Formula & Case & Theory & Remark & Result \\
\hline
bare rutile TiO2(110) & surface O atom (bonded to 2 Ti, and to Si of the adsorbate; 0.1 Å above the adsorbate-free surface's top heavy atom) beside reacted SiMe3Cl (split into C3H9Si (on O) and Cl (on Ti)), coverage 0.87 per nm² & HSE06 ΔSCF on r2SCAN+rVV10 geometries & its lab check passed, but had no case like this; other products may be lower & O 1s binding energy (referenced to the vacuum level of the adsorbate-free surface, calibrated to one measured line) 536.49 eV; O 1s chemical shift referenced to the substrate's own O 1s line 0.34 eV \\
amorphous SiO$_2$ with a surface OH density of 4.1 nm⁻² & O atom (in C12H28HfO4; bonded to C and Hf; O-C 1.41 Å, O-Hf 1.94 Å) of reacted Hf(OiPr)4 (split into C9H21HfO3 (on O) and C3H7O (on Si)), surface coverage 0.34 nm⁻² & PBEsol ΔSCF on r2SCAN+rVV10 geometries & its lab check passed, but had no case like this; one small patch, and a learned potential made the glass; the surface is metastable, as it has a lower form; other products may be lower & O 1s binding energy (referenced to the vacuum level of the adsorbate-free surface, calibrated to one measured line) 535.83 eV; O 1s chemical shift referenced to the substrate's own O 1s line -2.33 eV \\
hydroxylated wurtzite ZnO(0001), with 5.6 bridging OH per nm² & surface O atom (bonded to Zn, and to Ga of the adsorbate; accepting an H bond from O; 0.6 Å above the adsorbate-free surface's top heavy atom) beside the adsorbed product of the step O-Ga(NMe2)2* + H2O → O-Ga(NMe2)(OH)* + HNMe2 (earlier: Ga(NMe2)3 monomer binds at O-H and loses NMe2 as HNMe2), coverage 0.92 per nm² & r2SCAN ΔSCF on r2SCAN+rVV10 geometries & its lab check passed, but had no case like this; the slab has an unscreened polarization field; the slab's own field lowers the top's lines by roughly 0.2 eV against the substrate's; the product may have lower forms & O 1s binding energy (referenced to the vacuum level of the adsorbate-free surface, calibrated to one measured line) 532.14 eV; O 1s chemical shift referenced to the substrate's own O 1s line -1.14 eV; initial-state contribution to the O 1s core-level shift relative to the substrate peak -1.45 eV \\
hydroxylated monoclinic HfO$_2$ ($\bar{1}$11) facet with 2.3 terminal OH and 2.3 μ-OH groups per nm² & O atom (in C6H15O3Ti; bonded to C and Ti) of the adsorbed product of the step O-Ti(OiPr)3* + H2O → O-Ti(OH)(OiPr)2* + iPrOH (earlier: Ti(OiPr)4 binds at O-H and loses OiPr as iPrOH), surface coverage 0.76 nm⁻² & HSE06 ΔSCF on r2SCAN+rVV10 geometries & its lab check passed, but had no case like this; the product may have lower forms & O 1s binding energy (referenced to the vacuum level of the adsorbate-free surface, calibrated to one measured line) 536.28 eV; O 1s chemical shift referenced to the substrate's own O 1s line 1.09 eV \\
hydroxylated α-Al2O3(0001), with 15.3 bridging OH per nm² & surface O atom (bonded to Al, and to W of the adsorbate; 0.7 Å above the adsorbate-free surface's top heavy atom) beside the adsorbed product of the step O-H* + WCl5 → O-WCl4* + HCl, coverage 0.73 per nm² & HSE06 ΔSCF on r2SCAN+rVV10 geometries & its lab check passed, but had no case like this; the product may have lower forms & O 1s binding energy (referenced to the vacuum level of the adsorbate-free surface, calibrated to one measured line) 536.25 eV; O 1s chemical shift referenced to the substrate's own O 1s line 2.09 eV \\
β-Si$_3$N$_4$(0001) slab terminated by 6.0 OH and 6.0 NH per square nanometer of surface & O atom (bonded to C and Al; accepting 2 H bonds from O) of intact adsorbed AlMe2(OiPr), surface coverage 0.67 nm⁻² & PBEsol ΔSCF on r2SCAN+rVV10 geometries & its lab check passed, but had no case like this; the surface is metastable, as it has a lower form & O 1s binding energy (referenced to the vacuum level of the adsorbate-free surface, calibrated to one measured line) 536.84 eV \\
bare hexagonal La2O3(0001) & O atom (in CHO2; bonded to C, and to La of the surface; accepting an H bond from O) of reacted HCOOH (split into CHO2 (on La) and H (on O)), coverage 0.83 per nm² & PBEsol ΔSCF on r2SCAN+rVV10 geometries & its lab check passed, but had no case like this; other products may be lower; a little less sure, as it converged slowly & O 1s binding energy (referenced to the vacuum level of the adsorbate-free surface, calibrated to one measured line) 536.45 eV \\
bare m-ZrO$_2$(001) surface & O atom (in CH3O; bonded to C, and to 2 Zr of the surface) of reacted MeOH (split into CH3O (on Zr) and H (on O)), surface coverage 0.93 nm⁻² & PBEsol ΔSCF on r2SCAN+rVV10 geometries & its lab check passed, but had no case like this; the surface is metastable, as it has a lower form; other products may be lower & O 1s binding energy (referenced to the vacuum level of the adsorbate-free surface, calibrated to one measured line) 537.08 eV; O 1s chemical shift referenced to the substrate's own O 1s line 1.27 eV \\